{"compound": "tetragonal SrCuO₂", "system": "substitutional Ir impurity at the Sr site, 1-in-8 replacement", "method": "r²SCAN+D3(BJ)", "DOS within ~0.4 eV of E_F [states/eV per atom]": 0.157}
{"compound": "IrSn₂ (311) surface", "space_group": "#225", "system": "d_slab = 3.8 Å", "method": "r²SCAN+SOC", "DOS within ~0.2 eV of E_F [states/eV per atom]": 0.610}
{"compound": "Ti5GeSi2", "space_group": "Fmmm", "system": "Sn substituting for Si, 1 in 8", "method": "DFT (r2SCAN)", "unit cell dimension a [Å]": 9.366, "lattice parameter b [Å]": 9.385, "c [Å]": 11.52, "doped-site bond distance d_avg, averaged over the 9 nearest neighbours [Å]": 2.704, "relative change in mean atomic volume [%]": 2.060}
{"compound": "K₂CdSiTe₄", "system": "(100) surface slab, thickness t ≈ 13 Å (ordered-cell indices), S substitution at the outermost Te sites", "method": "HSE12s", "theoretical direct band gap [eV]": 2.432}
{"compound": "ScMnGe (001) surface", "space_group": "#139", "system": "d_slab = 13.4 Å", "method": "PBEsol+SOC", "DOS within ~0.2 eV of E_F [states/eV per atom]": 0.790, "largest on-site spin moment [Bohr magnetons]": 1.778, "largest orbital moment magnitude on any atom [Bohr magnetons]": 0.016}
{"compound": "6R-tantalum(IV) selenide", "system": "substitutional Na impurity at the Ta site (site 1 of 2), 1-in-8 replacement", "method": "DFT (LDA)", "remark": "doubtful: it includes the strain energy of another functional's geometry", "energy of substitution [eV]": 2.31}
{"compound": "Ga₄Al₂N₃P₃", "space_group": "#3", "system": "neutral vacancy on the Al sublattice (site 2 of 2), 24-atom simulation cell", "method": "DFT (r2SCAN)", "maximum displacement of a host atom from its unrelaxed position [Å]": 0.592}
{"compound": "Co₄Cu (10-11) surface", "space_group": "#166", "system": "d_slab = 4.2 Å", "method": "DFT (PBEsol)", "DOS within ~0.2 eV of E_F [states/eV per atom]": 1.095, "DOS spin polarization near E_F [%]": -71.99, "largest on-site spin moment [Bohr magnetons]": 1.872}